compound & space group & theory & result \\
\hline
AlP₃N₆ & Ia-3 & r2SCAN & density 4.13 g/cm^3; energy relative to the most stable decomposition products 437 meV/atom; cohesive energy Ec 4.47 eV/atom \\
SrMn(CO₃)₂ & R-3 & r2SCAN+U & density 3.59 g/cm^3; energy relative to the most stable decomposition products 19 meV/atom \\